[r2SCAN meta-GGA] HoPd3S4 (space group Pm-3n): Ho 5d PDOS at EF (states/eV/Ho atom) = 0.025, Pd 4d PDOS at EF (states/eV/Pd atom) = 0.51, S 3p PDOS at EF (states/eV/S atom) = 0.31
[r2SCAN meta-GGA] Fe2Rh9Ir (space group No. 123): Fe 3d PDOS at EF (states/eV/Fe atom) = 0.49, Rh 4d PDOS at EF (states/eV/Rh atom) = 0.94, Ir 5d PDOS at EF (states/eV/Ir atom) = 1.25
[r2SCAN meta-GGA] ZrBeCd (space group Cmcm): Zr 4d PDOS at EF (states/eV/Zr atom) = 0.72, Cd 4d PDOS at EF (states/eV/Cd atom) = 0.008
[r2SCAN meta-GGA] TmFe2Ge2 (space group I4/mmm): Tm 5d PDOS at EF (states/eV/Tm atom) = 0.34, Fe 3d PDOS at EF (states/eV/Fe atom) = 0.40, Ge 4s PDOS at EF (states/eV/Ge atom) = 0.016, Ge 4p PDOS at EF (states/eV/Ge atom) = 0.15
[r2SCAN meta-GGA] Sc2MgAu4Zn (space group No. 166): Sc 3d PDOS at EF (states/eV/Sc atom) = 0.95, Au 5d PDOS at EF (states/eV/Au atom) = 0.077, Zn 3d PDOS at EF (states/eV/Zn atom) = 0.006
[r2SCAN meta-GGA] Cs4Ag3SrF12 (space group No. 229): Ag 4d PDOS at EF (states/eV/Ag atom) = 0.47, Sr 4d PDOS at EF (states/eV/Sr atom) = 0.010, F 2p PDOS at EF (states/eV/F atom) = 0.076
[r2SCAN meta-GGA] AgAu6Ga2 (space group No. 38): Ag 4d PDOS at EF (states/eV/Ag atom) = 0.049, Au 5d PDOS at EF (states/eV/Au atom) = 0.085, Ga 4s PDOS at EF (states/eV/Ga atom) = 0.12, Ga 4p PDOS at EF (states/eV/Ga atom) = 0.36
[r2SCAN meta-GGA] CrB (space group No. 63): Cr 3d PDOS at EF (states/eV/Cr atom) = 0.98, B 2p PDOS at EF (states/eV/B atom) = 0.061
[r2SCAN meta-GGA] Ag2ZnAl3 (space group No. 194): Ag 4d PDOS at EF (states/eV/Ag atom) = 0.067, Zn 3d PDOS at EF (states/eV/Zn atom) = 0.010, Al 3p PDOS at EF (states/eV/Al atom) = 0.30
[r2SCAN meta-GGA] skutterudite EuPt4Ge12: Eu 5d PDOS at EF (states/eV/Eu atom) = 0.32, Eu 4f PDOS at EF (states/eV/Eu atom) = 0.64, Pt 5d PDOS at EF (states/eV/Pt atom) = 0.15, Ge 4s PDOS at EF (states/eV/Ge atom) = 0.040, Ge 4p PDOS at EF (states/eV/Ge atom) = 0.54
[r2SCAN meta-GGA] Hf2TiAuN (space group No. 123): Hf 5d PDOS at EF (states/eV/Hf atom) = 0.50, Ti 3d PDOS at EF (states/eV/Ti atom) = 0.70, Au 5d PDOS at EF (states/eV/Au atom) = 0.16, N 2p PDOS at EF (states/eV/N atom) = 0.036
[r2SCAN meta-GGA] Pr2Pd2Cd (space group No. 127): Pr 5d PDOS at EF (states/eV/Pr atom) = 0.99, Pd 4d PDOS at EF (states/eV/Pd atom) = 0.11, Cd 4d PDOS at EF (states/eV/Cd atom) = 0.007
[r2SCAN meta-GGA] Zr2O (space group P42/mnm): Zr 4d PDOS at EF (states/eV/Zr atom) = 0.57, O 2p PDOS at EF (states/eV/O atom) = 0.064
[r2SCAN meta-GGA] Au4InGeSb2 (space group Fmmm): Au 5d PDOS at EF (states/eV/Au atom) = 0.12, In 5s PDOS at EF (states/eV/In atom) = 0.15, In 5p PDOS at EF (states/eV/In atom) = 0.42, Ge 4s PDOS at EF (states/eV/Ge atom) = 0.054, Ge 4p PDOS at EF (states/eV/Ge atom) = 0.93, Sb 5s PDOS at EF (states/eV/Sb atom) = 0.046
[r2SCAN meta-GGA] ZnGaON (space group P1): Zn 3d PDOS at EF (states/eV/Zn atom) = 0.011, Ga 4s PDOS at EF (states/eV/Ga atom) = 0.003, Ga 4p PDOS at EF (states/eV/Ga atom) = 0.002, O 2p PDOS at EF (states/eV/O atom) = 0.004, N 2p PDOS at EF (states/eV/N atom) = 0.059
[r2SCAN meta-GGA] Hf5Mn4Pt (space group No. 123): Hf 5d PDOS at EF (states/eV/Hf atom) = 0.60, Mn 3d PDOS at EF (states/eV/Mn atom) = 0.81, Pt 5d PDOS at EF (states/eV/Pt atom) = 0.17